Calculated properties

PBEsol predicts that MnFe2Co4Pt2 (space group P3m1) has a net magnetization of 1.61 μB per atom.
rMGGAC predicts that VHf2S6 (space group R-3, rhombohedral) has a net magnetization of 0.11 μB per atom.
HSE12 predicts that AcFeO6I (space group P312) has a net magnetization of 0.44 μB per atom.
r2SCAN-L gives Al2PdFe2B2 (space group Cmmm, orthorhombic) a net magnetization of 0.36 μB per atom.
PBEsol gives NiPdF6 (space group R-3, rhombohedral) (magnetic ordering: 90° spiral) a net magnetization of 0.00 μB per atom. Experiment gives NiPdF6 (LiSbF6 type, R-3) a saturation moment per atom of 0.177 μB (4.2 K, magnetization vs 1/H).
SCAN gives MgTaCo2 (space group Fm-3m) a net magnetization of 0.27 μB per atom.
AM05 predicts that honeycomb layered Na3SbCo2O6 (magnetic ordering: UUD) has a net magnetization of 0.17 μB per atom.
rev-vdW-DF2 predicts that VTi2S2Se4 (space group P3m1, trigonal) (in the Nb2VS2Se4 lattice) has a net magnetization of 0.08 μB per atom.
r2SCAN predicts that chi-Co3W ((10-10) in-plane biaxial strain of +0.8%) has a net magnetization of 0.46 μB per atom.
LDA predicts that MnTlAgTe2 (space group F222, orthorhombic) has a net magnetization of 0.00 μB per atom.
vdW-DF2 predicts that NiRh2 (space group P-3m1, trigonal) has a net magnetization of 0.14 μB per atom.
r2SCAN+rVV10 predicts that Fe2B (space group I4/mcm, tetragonal) ((001) in-plane biaxial strain of -1.2%) has a net magnetization of 1.52 μB per atom. Experimentally, unstrained Fe2B (I4/mcm) has a saturation moment per atom of 1.27 μB (extrapolated to 0 K).
r2SCAN predicts that In2CoS4 (space group I-4, tetragonal) has a net magnetization of 0.43 μB per atom.
HSE06 gives Zn3FeY4 (space group P4/mmm, tetragonal) (remark: doubtful: the cell isn't fully relaxed) a net magnetization of 0.19 μB per atom.
MVS gives L12 PtFe3 a net magnetization of 2.33 μB per atom. In experiments on PtFe3 (Pm-3m), the saturation moment per atom is 2.2 μB (Cu3Au (L1_2) type, ordered, extrapolated to 0 K, magnetization).
PBEsol predicts that Al4CoFe3 (space group P4/mmm, tetragonal) (at 4 GPa) has a net magnetization of 0.22 μB per atom.
PBEsol predicts that MgEu4Sr (space group P4/mmm, tetragonal) (in the SrCa4Mg lattice) has a net magnetization of 5.02 μB per atom.
HSE06 gives MnMo3Se8 (space group R-3m, rhombohedral) (remark: doubtful) a net magnetization of 0.07 μB per atom.
PBEsol gives CoSmGe (space group P4/nmm, tetragonal) a net magnetization of 2.03 μB per atom.
MS-B86bl predicts that Co3NiAl4 (space group Im-3m) has a net magnetization of 0.20 μB per atom.
r2SCAN+SOC predicts that Hg5Cu4Mn (space group P4/mmm, tetragonal) ((001) in-plane biaxial strain of -2.4%) has a net magnetization of 0.41 μB per atom.
HSE06 predicts that Pd6Pt2Fe (space group C2/m, monoclinic) has a net magnetization of 0.74 μB per atom.
r2SCAN gives Al2Ni3Cr (space group Cmmm, orthorhombic) (parallel spins) a net magnetization of 0.69 μB per atom.
r2SCAN predicts that In2CuCoNi2 (space group P3m1, trigonal) has a net magnetization of 0.28 μB per atom.